[ωB97M-V/SMD//B3LYP-D4] third transition state in the aqueous cleavage of the Si-Si bond of SiH(SiH3)(OH)-SiH3 (a cluster model of silicon) by F⁻ with NH4⁺, 3 further explicit waters, etchant at 1 mol/L, its parts already together, associative path; at this point: H transfer: intrinsic atomic orbital partial charge on the central silicon atom = 1.27 e, q_IAO(leaving Si) = -0.08 e